DFT results

crystal & space group & functional & result \\
\hline
tetragonal Mo₄Na₄O₁₆Zr & I4₁/a & DFT (r2SCAN) & average Bader volume per Na atom 8.6 Å^3; average Bader volume per Zr atom 9.9 Å^3; average Bader volume per Mo atom 10.2 Å^3; average Bader volume per O atom 15.8 Å^3 \\
rhombohedral Hf₂Ir₃V & R-3m & DFT (r2SCAN) & resistivity–mean free path product along the worst axis 13.4 ×10⁻¹⁶ Ω m² \\
hexagonal B₂CaPd₈Y & P6/mmm & DFT (r2SCAN) & ħω_p (intraband, unscreened) 4.11 eV; minimum principal-axis bare plasma energy ħω_p,min 3.30 eV; plasmonic quality factor −ε_1/ε_2 at 633 nm 0.36; solar absorptivity of the opaque material 39 %; daylight transmittance of a 10 nm film 26 %; width of the hyperbolic region 0.00 eV \\
orthorhombic Co₆Ga₆Y & Immm & DFT (r2SCAN) & average partial charge on yttrium by Bader partitioning 1.65 e; average partial charge on cobalt by Bader partitioning -0.22 e; average partial charge on gallium by Bader partitioning -0.06 e \\
Ag2ZrF6 & C2/c & r2SCAN shifted to the HSE06 gap & static refractive index n(0) 1.68; optical permittivity ε_opt 2.81; refractive index at a wavelength of 589 nm 1.69; birefringence in the long-wavelength limit 0.038; optical birefringence at 589 nm 0.041; Abbe number 56 \\
KMgMnCl6 & C2/c & r2SCAN+U+rVV10 shifted to the HSE06 gap & computed E_onset − E_g 0.08 eV; direct absorption onset at α = 10 μm⁻¹ 2.69 eV; coefficient of direct absorption for 589 nm light 0.027 per μm; theoretical maximum power conversion efficiency of a 0.5 μm thick solar cell from direct absorption 15.2 % \\
orthorhombic Cl₅InNa₂Sn & Cmc2₁ & r2SCAN+rVV10 & Cl 3p orbital occupancy per atom 5.6; centre of gravity of the occupied Cl 3p states with respect to the top of the valence band -2.84 eV \\
SrPd4Ga2Al & R-3m & DFT (r2SCAN) & Al 3p orbital occupancy per atom 2.0; aluminum 3p band centre (filled states only, Fermi level at zero) -4.57 eV \\
RbInP2S7 & C2 & r2SCAN+rVV10 & average Bader volume per Rb atom 28.9 Å^3; average Bader volume per In atom 15.2 Å^3; average Bader volume per P atom 10.2 Å^3; average Bader volume per S atom 30.1 Å^3 \\
La2TiVN5 & Cmc21 & hybrid DFT (HSE06) & computed minimum direct band gap 1.65 eV; computed SOC-corrected band gap 1.59 eV \\
C8H12CuN6O4 & P-1 & r2SCAN+rVV10 & valence band edge splitting ΔE_v between spin channels 0.68 eV; opposite-spin conduction band edge above the CBM 0.89 eV \\
GdUIr2 & P21/m & DFT (r2SCAN) & average partial charge on gadolinium by Bader partitioning 1.54 e; average partial charge on uranium by Bader partitioning 1.45 e; average partial charge on iridium by Bader partitioning -1.49 e \\
YAgTe2 & P-421m & r2SCAN+rVV10 & electron eff. mass (ab plane) 0.70 m₀; m_e*[001] 0.38 m₀ \\
HoRuB4 & Pbam & DFT (r2SCAN) & resistivity–mean free path product along the worst axis 34.6 ×10⁻¹⁶ Ω m² \\
cubic Fe₄Sb₁₂Sc & Im-3 & DFT (r2SCAN) & average Bader volume per Sc atom 14.5 Å^3; average Bader volume per Fe atom 13.3 Å^3; average Bader volume per Sb atom 26.4 Å^3 \\
tetragonal AlAu₂GaY & P4/nmm & DFT (r2SCAN) & shortest Au–Al bond length 2.44 Å; shortest Au–Ga bond length 2.59 Å; shortest Y–Au bond length 3.27 Å \\
Sc3Cu8In & P3m1 & DFT (r2SCAN) & ħω_p (intraband, unscreened) 3.06 eV; minimum principal-axis bare plasma energy ħω_p,min 2.82 eV; lowest-energy plasmon 12.57 eV; plasmonic quality factor −ε_1/ε_2 at 633 nm 0.33; solar absorptivity of the opaque material 36 %; daylight transmittance of a 10 nm film 26 % \\
Ca2Rh4Ga3Ge & P-4m2 & DFT (r2SCAN) & bulk modulus K 117 GPa \\
tetragonal InRb₂Se₄Tl & I-4 & r2SCAN+rVV10 & atomic volume 34 Å3/atom \\
orthorhombic BiInY₂ & Cmcm & r2SCAN+rVV10 & Bi 6s orbital occupancy per atom 1.6; bismuth 6s band centre (filled states only, Fermi level at zero) -10.95 eV; Bi 6p orbital occupancy per atom 3.9; bismuth 6p band centre (filled states only, Fermi level at zero) -2.41 eV \\
Hf3Se4 & P63/m & DFT (r2SCAN) & reflectance dip wavelength 540 nm; dip reflectance 23 % \\
monoclinic C₆H₆CuN₂O₄ & C2/c & r2SCAN+rVV10 & K/G 2.37; compressional wave velocity 4.44 km/s; transverse wave speed c_T 2.31 km/s; average sound velocity 2.58 km/s; Θ_D 361 K; κ_min 1.1 W/(m K) \\
orthorhombic Ba₂S₄Th & Pbam & r2SCAN+rVV10 shifted to the HSE06 gap & static refractive index n(0) 2.23; optical permittivity ε_opt 4.97; refractive index at a wavelength of 589 nm 2.33; birefringence in the long-wavelength limit 0.043; optical birefringence at 589 nm 0.054; Abbe number 17 \\
tetragonal CuFeGa₂Ir₂Ti₂ & P-4m2 & DFT (r2SCAN) & magnetic moment per atom 0.0 μB per atom \\